crystal, system, method, remark, result
"OH/H-terminated Ge(100)-(2×1) (one of each per dimer, all OH on the same side of the dimer row)", "cell's unreacted Ge-H bonds (1, held in place) around the step O-H* + HfCl4 → O-HfCl3* + HCl, A_cell = 1.3 nm²", PBEsol Born charges, "not checked against measurements; rough, from few k-points", total IR absorption intensity of these bonds' stretches in the step's initial state (E-field along the surface normal) 19 km/mol
hydroxylated α-Al2O3(0001) surface with 15.3 bridging OH groups per nm², "cell's unreacted O-H bonds (16, held in place) around the step O-H* + SiMe3(NMe2) → O-SiMe3* + HNMe2, A_cell = 1.4 nm²", PBEsol Born charges, "not checked against measurements; the product may have lower forms; rough, from few k-points", "total IR int. of their str. modes (after step, out-of-plane E-field) 84 km/mol"
H–Si(100)(2×1) with one Si–H bond per dimer atom, "cell's unreacted Si-H bonds (7, held in place) around the step Si-H* + HfCl4 → Si-Cl* + HfHCl3, A_cell = 1.2 nm²", PBEsol Born charges, "not checked against measurements; the product may have lower forms; rough, from few k-points", "total IR int. of their str. modes (after step, out-of-plane E-field) 75 km/mol"
"β-Si3N4(0001) (NH2: 6.0 nm⁻², NH: 6.0 nm⁻²)", "cell's unreacted N-H bonds (11, held in place) around the step N-H* + MoF6 → N-MoF5* + HF, A_cell = 1.5 nm²", PBEsol Born charges, "not checked against measurements; the product may have lower forms; rough, from few k-points", "total IR int. of their str. modes (after step, out-of-plane E-field) 123 km/mol"
amorphous SiO2 with a surface OH density of 4.1 nm⁻², "cell's unreacted O-H bonds (3, held in place) around the step O-H* + O-Hf(NEtMe)3* → (O)2Hf(NEtMe)2* + HNEtMe (earlier: Hf(NEtMe)4 binds at O-H and loses NEtMe as HNEtMe), A_cell = 1.5 nm²", PBEsol Born charges, "not checked against measurements; one small patch, and a learned potential made the glass; the product may have lower forms; rough, from few k-points", "total IR int. of their str. modes (after step, out-of-plane E-field) 27 km/mol"